{"formula": "tetragonal Ni₃P", "case": "-2.4% [001] uniaxial strain", "xc": "DFT-LDA", "electronic DOS in a window of about ±0.4 eV centered on the Fermi energy [states/eV per atom]": 0.662}
{"formula": "Ag2SbAsSe4", "sg": "Imma", "xc": "HSE06 hybrid DFT", "electronic DOS in a window of about ±0.4 eV centered on the Fermi energy [states/eV per atom]": 0.074}
{"formula": "titanium tungsten nickel silicide (TiWNi₂Si₂)", "sg": "P2₁/m", "case": "at p = 10 GPa", "xc": "r2SCAN meta-GGA", "electronic DOS in a window of about ±0.4 eV centered on the Fermi energy [states/eV per atom]": 0.570}
{"formula": "Ti3Au3Zn3Al2Ga", "sg": "P-1", "case": "P-1 order with 44% unlike pairs", "xc": "BEEF-vdW", "electronic DOS in a window of about ±0.4 eV centered on the Fermi energy [states/eV per atom]": 0.619}
{"formula": "FePt₅ intermetallic", "sg": "Cmmm", "case": "AFM stacking of FM (010) layers", "xc": "N12", "electronic DOS in a window of about ±0.4 eV centered on the Fermi energy [states/eV per atom]": 1.120, "maximum site-projected spin moment [Bohr magnetons]": 3.057}
{"formula": "In₃Ga₅N₅As₃", "sg": "Pmm2", "xc": "MVS", "electronic DOS in a window of about ±0.4 eV centered on the Fermi energy [states/eV per atom]": 0.056}
{"formula": "Hf2Zr2Pt3Au", "sg": "Amm2", "xc": "HSE06 hybrid DFT", "electronic DOS in a window of about ±0.4 eV centered on the Fermi energy [states/eV per atom]": 0.684}
{"formula": "BaMg₂LaFe intermetallic", "sg": "Imma", "case": "ordered Imma structure", "xc": "DFT (PBEsol)", "electronic DOS in a window of about ±0.4 eV centered on the Fermi energy [states/eV per atom]": 0.776, "ΔE vs. P4/mmm order [meV atom⁻¹]": 36.06}
{"formula": "niobium molybdenum oxide (NbMo₂O₈)", "sg": "P3̄m1", "xc": "DFT-LDA", "electronic DOS in a window of about ±0.4 eV centered on the Fermi energy [states/eV per atom]": 0.281}
{"formula": "TiCoSi", "sg": "Pnma", "case": "-1% uniaxial strain along [100]", "xc": "DFT (PBEsol)", "electronic DOS in a window of about ±0.4 eV centered on the Fermi energy [states/eV per atom]": 0.770, "ΔE vs. the undeformed cell [meV atom⁻¹]": 1.105, "uniaxial tensile stress (negative in compression) [GPa]": -2.447}
{"formula": "YScZnIn intermetallic", "sg": "F4̄3m", "xc": "vdW-DF3-opt2", "electronic DOS in a window of about ±0.4 eV centered on the Fermi energy [states/eV per atom]": 0.724}
{"formula": "As₄SeS", "sg": "P3̄m1", "xc": "HSE06 hybrid DFT", "electronic DOS in a window of about ±0.4 eV centered on the Fermi energy [states/eV per atom]": 0.335}
{"formula": "titanium nickel silicide (TiNi₃Si₂)", "sg": "C2/m", "xc": "DFT (PBEsol)", "electronic DOS in a window of about ±0.4 eV centered on the Fermi energy [states/eV per atom]": 0.651}
{"formula": "Am", "sg": "I4/mmm", "xc": "DFT-LDA", "electronic DOS in a window of about ±0.4 eV centered on the Fermi energy [states/eV per atom]": 1.620, "maximum site-projected spin moment [Bohr magnetons]": 5.692}
{"formula": "Mg₆Ir₄ZnCdSi₄", "sg": "Cm", "xc": "r2SCAN meta-GGA", "electronic DOS in a window of about ±0.4 eV centered on the Fermi energy [states/eV per atom]": 0.215}
{"formula": "Ti4CdAu", "sg": "Pmmn", "xc": "GAM", "electronic DOS in a window of about ±0.4 eV centered on the Fermi energy [states/eV per atom]": 0.951}